Ac₂SeTeH₂ (No. 164), constrained to the Ac₂SeTeF₂ lattice | DFT-HSE06 | bulk elastic modulus 50 GPa
MnFeCo₆ (No. 65) | MEAM (force field) | bulk elastic modulus 192 GPa
ordered Cs₂Rb₀.₅K₀.₅Bi (No. 174) | MACE-MPA-0 (machine-learned potential) | bulk elastic modulus 8 GPa
ScInS₂ (No. 164) | DFT-PBEsol | bulk elastic modulus 53 GPa